{"formula": "Y2SiO5 (11-1) [C2/c] deposited on Al2O3 (0001) [R-3c]", "xc": "r²SCAN+rVV10 with HSE06 band edges", "VBO (Y2SiO5 − Al2O3) [eV]": 0.0190, "CBO (Y2SiO5 − Al2O3) [eV]": -1.62}
{"formula": "Fm-3m Pt(100) on Cmcm AgCuS(010)", "xc": "r²SCAN+rVV10 with HSE06 band edges", "remark": "this method failed a lab check: a barrier's change between two metals on one substrate", "φBn [eV]": 0.720, "φBp [eV]": 0.409}
{"formula": "MgCl2 on Sb2Te3", "xc": "r²SCAN+rVV10 with HSE06 band edges", "CBO (MgCl2 − Sb2Te3) [eV]": 2.68}
{"formula": "Ag2SO4 (011) [Fddd] deposited on CuInSe2 (110) [I-42d]", "xc": "r²SCAN+rVV10 with HSE06 band edges", "VBO (Ag2SO4 − CuInSe2) [eV]": -1.47, "CBO (Ag2SO4 − CuInSe2) [eV]": 0.952}
{"formula": "In (001) [I4/mmm] on MgAg (100) [Pm-3m]", "xc": "r²SCAN+rVV10", "ideal work of separation (W_sep) [J/m²]": 1.86, "shortest distance across the interface [angstrom]": 2.94, "contact potential across the interface [eV]": -0.335}
{"formula": "Fm-3m MgSe(100) on P4mm BaTiO3(100)", "xc": "r²SCAN+rVV10 with HSE06 band edges", "VBO (MgSe − BaTiO3) [eV]": 2.20, "CBO (MgSe − BaTiO3) [eV]": 1.45}
{"formula": "Fm-3m PbSe(110) on Fd-3m La2Zr2O7(110)", "xc": "r²SCAN+rVV10", "ideal work of separation (W_sep) [J/m²]": 0.450, "shortest distance across the interface [angstrom]": 2.29, "dipole potential step across the interface [eV]": 0.611}
{"formula": "P4/nmm ThOSe(001) on P63/mmc MoSe2(0001), fit 2", "xc": "r²SCAN+rVV10 with HSE06 band edges", "VBO (ThOSe − MoSe2) [eV]": -0.871, "CBO (ThOSe − MoSe2) [eV]": -0.961}
{"formula": "ZrTe", "sg": "P-6m2", "xc": "r2SCAN", "magnetization M [Bohr magnetons per atom]": 0.00}
{"formula": "R-3m Ba3As2O8(01-12) on Pnma CaZrO3(001)", "xc": "r²SCAN+rVV10 with HSE06 band edges", "VBO (Ba3As2O8 − CaZrO3) [eV]": -0.618, "CBO (Ba3As2O8 − CaZrO3) [eV]": 0.0188}
{"formula": "Ir(111) on SiO2(001) (α-cristobalite structure)", "xc": "r²SCAN+rVV10", "interlayer distance at the interface [angstrom]": 1.89}
{"formula": "GaP (110) [F-43m] deposited on RbLaSe2 (10-14) [R-3m]", "xc": "r²SCAN+rVV10 with HSE06 band edges", "VBO (GaP − RbLaSe2) [eV]": 0.346, "CBO (GaP − RbLaSe2) [eV]": -0.312}